Hf2InN (space group P6_3/mmc, hexagonal), biaxial ε∥ = +2%, (11-20) plane by PBEsol => atomic volume 16.9 Å³ per atom
Sc2IrNi3 (space group R-3m, rhombohedral) by PBEsol => elastic modulus C33 307.9 GPa, elastic modulus C44 72.02 GPa, polarization-averaged intraband plasma energy 3.791 eV, in-plane Drude plasma frequency 3.784 eV, bare c-axis plasma frequency ωp,c 3.803 eV, orientationally averaged ρλ figure of merit 9.949 10⁻¹⁶ Ω m²
Zr2P2O (space group C2/m, monoclinic), biaxial ε∥ = -1%, (100) plane by r2SCAN (remark: without LO-TO splitting) => highest Γ-point phonon frequency 599 cm⁻¹
Sr6SnPbNF (space group F-43m, cubic) by HSE06 => computed band-gap energy 0.34 eV